First-principles data

LiCo(CO₃)₂ (No. 148)
functional: r²SCAN
share of the equilibrium shape on its main form of face: 44 %
flatness of the equilibrium shape: 1.87
elongation of the equilibrium shape: 1
formation energy of a 5 nm particle: -1.514 eV per atom

Sc₄C₂PI (No. 166)
functional: r²SCAN
share of the equilibrium shape on its main form of face: 71 %
elongation of the equilibrium shape: 1
sphericity of the equilibrium shape: 0.55
formation energy of a 5 nm particle: -0.946 eV per atom